| compound | symmetry | theory | result |
|---|---|---|---|
| MoGaB | #63 | DFT-r2SCAN | field gradient Vzz (Mo) 2.41 ×10²¹ V/m²; field gradient's asymmetry (Mo) 0.52; quadrupole coupling size (Mo) 1.28 MHz; highest NQR line (Mo) 0.367 MHz; field gradient Vzz (Ga) -3.98 ×10²¹ V/m²; field gradient's asymmetry (Ga) 0.49 |
| Y5GaSe5 | #12 | r2SCAN+rVV10 | field gradient Vzz (Ga) -1.12 ×10²¹ V/m²; field gradient's asymmetry (Ga) 0.34; quadrupole coupling size (Ga) 4.61 MHz; highest NQR line (Ga) 2.35 MHz |
| TiCuB | #63 | DFT-r2SCAN | field gradient Vzz (Ti) -1.48 ×10²¹ V/m²; field gradient's asymmetry (Ti) 1; quadrupole coupling size (Ti) 8.83 MHz; highest NQR line (Ti) 1.69 MHz; field gradient Vzz (Cu) -0.52 ×10²¹ V/m²; field gradient's asymmetry (Cu) 0.88 |
| Sr2GaGe6 | C2/m | DFT-r2SCAN | field gradient Vzz (Sr) -2.77 ×10²¹ V/m²; field gradient's asymmetry (Sr) 0.60; quadrupole coupling size (Sr) 20.4 MHz; highest NQR line (Sr) 3.30 MHz; field gradient Vzz (Ga) -4.96 ×10²¹ V/m²; field gradient's asymmetry (Ga) 0.03 |
| ErMn6Sn6 | #191 | DFT-r2SCAN | field gradient Vzz (Mn) -3.93 ×10²¹ V/m²; field gradient's asymmetry (Mn) 0.56; quadrupole coupling size (Mn) 31.3 MHz; highest NQR line (Mn) 8.91 MHz |
| C9H13N3OSSn | P21 | r2SCAN+rVV10 | field gradient Vzz (Sn) 48.0 ×10²¹ V/m²; field gradient's asymmetry (Sn) 0.04; field gradient Vzz (O) 19.7 ×10²¹ V/m²; field gradient's asymmetry (O) 0.33; quadrupole coupling size (O) 12.2 MHz; highest NQR line (O) 3.59 MHz |
| CoTcO4Br | #2 | r2SCAN+U+rVV10 | field gradient Vzz (Co) -7.82 ×10²¹ V/m²; field gradient's asymmetry (Co) 0.51; quadrupole coupling size (Co) 79.4 MHz; highest NQR line (Co) 16.6 MHz; field gradient Vzz (Tc) -2.96 ×10²¹ V/m²; field gradient's asymmetry (Tc) 0.53 |
| Zr2PdCu | #38 | DFT-r2SCAN | field gradient Vzz (Pd) 9.76 ×10²¹ V/m²; field gradient's asymmetry (Pd) 0.16; quadrupole coupling size (Pd) 156 MHz; highest NQR line (Pd) 46.5 MHz; field gradient Vzz (Cu) 3.99 ×10²¹ V/m²; field gradient's asymmetry (Cu) 0.17 |
| La2IrGa12 | #125 | DFT-r2SCAN | field gradient Vzz (La) 2.39 ×10²¹ V/m²; field gradient's asymmetry (La) 0.58; quadrupole coupling size (La) 11.9 MHz; highest NQR line (La) 2.46 MHz |
| Ti4InAl | C2/m | DFT-r2SCAN | field gradient Vzz (In) 14.1 ×10²¹ V/m²; field gradient's asymmetry (In) 0.15; quadrupole coupling size (In) 264 MHz; highest NQR line (In) 43.9 MHz; field gradient Vzz (Al) 2.15 ×10²¹ V/m²; field gradient's asymmetry (Al) 0.23 |
| GdRhIn | P-62m | DFT-r2SCAN | field gradient Vzz (Gd) -4.46 ×10²¹ V/m²; field gradient's asymmetry (Gd) 0.28; quadrupole coupling size (Gd) 137 MHz; highest NQR line (Gd) 69.4 MHz; field gradient Vzz (In) 2.41 ×10²¹ V/m²; field gradient's asymmetry (In) 0.91 |
| Na4Zr2Si3O12 | R-3c | DFT-r2SCAN | field gradient Vzz (Zr) 3.98 ×10²¹ V/m²; field gradient's asymmetry (Zr) 0.00; quadrupole coupling size (Zr) 16.9 MHz; highest NQR line (Zr) 5.08 MHz; field gradient Vzz (Si) 0.88 ×10²¹ V/m²; field gradient's asymmetry (Si) 0.53 |
| PbTi2O5 | #59 | DFT-r2SCAN | field gradient Vzz (Pb) -13.1 ×10²¹ V/m²; field gradient's asymmetry (Pb) 0.02; field gradient Vzz (Ti) -1.87 ×10²¹ V/m²; field gradient's asymmetry (Ti) 0.27; quadrupole coupling size (Ti) 11.2 MHz; highest NQR line (Ti) 2.37 MHz |
| perovskite neodymium chromite | - | r2SCAN+U | field gradient Vzz (Cr) 0.29 ×10²¹ V/m²; field gradient's asymmetry (Cr) 0.65; quadrupole coupling size (Cr) 1.07 MHz; highest NQR line (Cr) 0.570 MHz |
| Sr2MnPt3As4 | #115 | DFT-r2SCAN | field gradient Vzz (Sr) -0.83 ×10²¹ V/m²; field gradient's asymmetry (Sr) 0.32; quadrupole coupling size (Sr) 6.14 MHz; highest NQR line (Sr) 1.01 MHz; field gradient Vzz (Mn) 0.92 ×10²¹ V/m²; field gradient's asymmetry (Mn) 0.00 |
| La2MgGa | #63 | DFT-r2SCAN | field gradient Vzz (La) -12.4 ×10²¹ V/m²; field gradient's asymmetry (La) 0.58; quadrupole coupling size (La) 61.6 MHz; highest NQR line (La) 12.7 MHz; field gradient Vzz (Mg) -0.58 ×10²¹ V/m²; field gradient's asymmetry (Mg) 0.10 |